Within r2SCAN+rVV10, tellurium-site platinum (Pt_{Te}) in trigonal InSiTe3 (space group No. 162) (site fraction 1/18) is found to have a lattice constant a of 7.009 Å, a lattice constant c of 7.213 Å, a mean distance from the doped site to its nearest neighbour of 2.270 Å and a change in volume per atom of -2.250 %.
monoclinic Cd3HgSeTe3 (space group No. 8) was studied in HSE06 hybrid DFT, where its volume equals 33.7 Å³ per atom.
Within HSE06 hybrid DFT, the (100) face of tetragonal BaAl2S4 (barium aluminum sulfide) (space group No. 97) (film 3.8 angstroms in thickness) is found to have a calculated smallest direct gap of 3.964 eV. As measured, bulk BaAl2S4 (cubic, Pa-3) has a band gap of 4.1 eV.
monoclinic Li3Al2GaS6 (space group No. 8) was studied in DFT (PBEsol) (remark: doubtful), where its electron effective mass equals 0.41 electron masses.
Within HSE06 hybrid DFT, the (100) face of monoclinic Au8In (space group No. 12) (film 17.2 angstroms in thickness) (remark: doubtful) is found to have a work function of 4.82 eV.
Within vdW-DF-cx, a (11-20) film of Ba2AuCu (ca. 9 Å thick, outermost gold exchanged for lithium) is found to have a calculated band gap of 0.00 eV.
A neutral bismuth monovacancy (V_{Bi}) (site 2 of 3) in monoclinic LaBi3Fe4O12 (space group No. 6) (supercell of 40 atoms) was studied in r2SCAN meta-GGA, where its mean outward shift of the defect site's first shell of neighbours equals 0.245 Å and its largest shift of a host atom equals 0.547 Å.
Within HSE06 hybrid DFT, W substituting for Ta in TaRh (space group P21/m) (1 in 16) is found to have a density of states within about 0.4 eV of the Fermi level of 0.511 states/eV per atom.
Within r2SCAN meta-GGA, MnSbS2Cl (space group Pnma) (remark: not the ground state) is found to have a largest spin moment on one atom of 4.494 μB.
The (100) face of tetragonal CsKS (space group No. 129) (film 10.1 angstroms in thickness) was studied in HSEsol, where its calculated smallest direct gap equals 2.551 eV.
cubic YScInAl (space group No. 216) was studied in MACE-MPA-0 (machine-learned potential), where its volume equals 23.5 Å³ per atom.
Within DFT (PBEsol), the (010) face of orthorhombic Hf2TiIrO8 (space group No. 35) (film 10.1 angstroms in thickness) is found to have a work function of 5.55 eV.
Within DFT-LDA, tetragonal CaNi4Sb2 (space group No. 140) (remark: doubtful: it includes the strain energy of another functional's geometry) is found to have a formation energy of -0.35 eV per atom.
Silver-site platinum (Pt_{Ag}) in triclinic AgCN4H4 (space group No. 2) (site fraction 1/4) was studied in DD-r2SCANH, where its calculated gap between filled and empty levels equals 3.027 eV, its net spin moment of the cell equals 1 μB and its largest spin moment on one atom equals 0.486 μB.
A neutral lanthanum monovacancy (V_{La}) in cubic SrLaCoH6 (space group No. 216) (36-atom supercell, elemental reference states) was studied in MACE-MPA-0 (machine-learned potential), where its formation energy equals 1.23 eV.
monoclinic Pt3Cu2 (space group No. 12) was studied in DFT-LDA, where its density of states within about 0.4 eV of the Fermi level equals 0.799 states/eV per atom.